Calculated properties

Compound & Case & Method & Remark & Stable charge with the Fermi level at the VBM of amorphous InGaZnO4 [e] & Stable charge with the Fermi level at the CBM of amorphous InGaZnO4 [e] \\
\hline
V_O near the a-SiO2/a-InGaZnO4 interface, model 2 & 0.4 Å from interface 1 in a-SiO2, coordinated by 2 In and 1 Si & HSE06 & one site in one model; shallow levels aren't counted; includes a wider rearrangement of the stack & 2 & 0.00 \\
interstitial H near the interface of amorphous Al2O3 on amorphous InGaZnO4 & 1.7 Å into the amorphous InGaZnO4 from interface 1, bonded to 1 O at charge +1, bonded to 2 In at charge -1 & TASK & one site in one model; shallow levels aren't counted; its depth differs with its charge & 1 & -1 \\